| Compound | Symmetry | System | Functional | DMFT spectral gap in the paramagnetic state [eV] | Maximum single-axis long-lived local moment of the paramagnetic phase from DMFT [Bohr magnetons] | Largest DMFT instantaneous local moment m_inst along the spin quantisation axis [Bohr magnetons] |
|---|---|---|---|---|---|---|
| ZrNb3Cr2Mn6 | Cm | double counting: fixed, bands: r2scan, kelvin: 600 | r2SCAN+DMFT at 600 K with a fixed double counting, paramagnetic | 0.0 | 0.90 | 2.27 |